Simulation summary

[r²SCAN+rVV10] KNaHg2Br6 (potassium sodium mercury bromide) (R-3): m_n* parallel to the (001) plane = 0.48 m_e, m_e* along c = 0.80 m_e
[r²SCAN+U] CsTl2UCl6 (R3): m_n* parallel to the (001) plane = 1.9 m_e, m_e* along c = 1.3 m_e
[r2SCAN meta-GGA] ZnCm6Si2S14 (P3): m_n* parallel to the (001) plane = 1.7 m_e, m_e* along c = 1.1 m_e
[r2SCAN meta-GGA] CaWO4 (P2/c): effective electron mass at 19° to the [10−1] direction = 2.9 m_e, electron effective mass m_e* along the b direction = 3.1 m_e, effective electron mass at 19° to the [101] direction = 14 m_e
[r²SCAN+rVV10] LaAgSe2 (lanthanum silver selenide) (R-3m): m_n* parallel to the (001) plane = 1.1 m_e, m_e* along c = 1.0 m_e
[r²SCAN+U+rVV10] KMn2InCl8 (C2/m): electron effective mass m_e* along the b direction = 0.69 m_e, electron effective mass m* parallel to the reciprocal axis a* = 0.72 m_e, m_e* along c = 0.87 m_e
[r²SCAN+rVV10] KErSnBr6 (P312): m_n* parallel to the (001) plane = 1.7 m_e, m_e* along c = 2.1 m_e
[r²SCAN+rVV10] Tl2NpCl6 (thallium neptunium chloride) (P21/c): effective electron mass at 19° to the [101] direction = 11 m_e, electron effective mass m_e* along the b direction = 13 m_e, effective electron mass at 16° to the [10−1] direction = 15 m_e
[r2SCAN meta-GGA] Ba4Bi3F17 (barium bismuth fluoride) (P1): electron mass 3° off the c-axis = 8.3 m_e, electron eff. mass (4° off the (100) normal) = 20 m_e
[r²SCAN+rVV10] LiBiI4 (P2/m): electron effective mass m_e* along the b direction = 0.22 m_e, effective mass of electrons along the ab-plane normal = 0.58 m_e, effective mass of electrons along the crystallographic a axis = 0.73 m_e
[r²SCAN+rVV10] BaTmAuTe3 (Cmcm): effective mass of electrons along the crystallographic a axis = 0.32 m_e, m_e* along c = 1.2 m_e, electron effective mass m_e* along the b direction = 1.7 m_e
[r²SCAN+rVV10] BiInS3 (bismuth indium sulfide) (Ama2): effective mass of electrons along the crystallographic a axis = 0.23 m_e, electron effective mass m_e* along the b direction = 0.35 m_e, m_e* along c = 0.82 m_e
[r2SCAN meta-GGA] Na4InIr3S8 (sodium indium iridium sulfide) (R-3m): m_n* parallel to the (001) plane = 0.40 m_e, m_e* along c = 0.87 m_e
[r²SCAN+U+rVV10] K2FeSnCl6 (potassium iron tin chloride) (P-1): effective electron mass at 17° to the [10−1] direction = 2.1 m_e, effective electron mass at 22° to the [111] direction = 2.8 m_e, effective electron mass at 7° to the [1−10] direction = 3.0 m_e
[r²SCAN+U+rVV10] KAgMoCl6 (potassium silver molybdenum chloride) (P-31c): m_n* parallel to the (001) plane = 1.0 m_e, m_e* along c = 3.0 m_e
[r²SCAN+rVV10] Zr6Cs4BBr17 (P-421m): m_e* along c = 9.1 m_e